PBEsol gives ZrVAs [I4/mmm] a bulk modulus of 168 GPa.
MACE-MPA-0 (machine-learned potential) gives Ag1 Co1 Sn4 [P4/mmm] a bulk modulus of 67 GPa.
PBEsol gives C3 Si1 Sn2 [Imm2] a bulk modulus of 160 GPa.
HSE06 gives NbMoSi4 [C2/m] a bulk modulus of 206 GPa.
MACE-MPA-0+D3(BJ) (machine-learned potential) predicts that Ca1 Cd1 Cl2 H2 O2 [P3m1] has a bulk modulus of 39 GPa.
PET-OMAD-S (machine-learned potential) gives Al1 B2 N2 P1 [I-4m2] a bulk modulus of 204 GPa.
PBEsol predicts that Ag1 Cu3 Nb6 [Amm2] (remark: doubtful: it relaxed to a cell whose proportions differ from the given one's by over 8%) has a bulk modulus of 174 GPa.
r²SCAN gives Hf3SiO8 [P-43m] a bulk modulus of 260 GPa.
PET-OMAD-S (machine-learned potential) predicts that Cu1 Ir1 Si2 Zn4 [P-6m2] has a bulk modulus of 128 GPa.
PET-MAD-S 1.6 (machine-learned potential) gives ordered NaCuSe0.5Te0.5 [P-6m2] a bulk modulus of 41 GPa.
PBEsol gives NaRhSe2 [R3m] a bulk modulus of 59 GPa.
PET-MAD-S 1.6 (machine-learned potential) gives Ge1 K2 Mg1 S4 [I-42m] a bulk modulus of 29 GPa.
PBEsol gives Ag1 K1 Pd1 Sr1 [Amm2] a bulk modulus of 24 GPa.
SG4 predicts that CaMg2CdO4 [Cmmm] has a bulk modulus of 139 GPa.
PBEsol gives B2 Co1 Ni2 Sc1 [Cccm] a bulk modulus of 230 GPa.
PBEsol predicts that HfTi2ZrN4 [P3m1] has a bulk modulus of 276 GPa.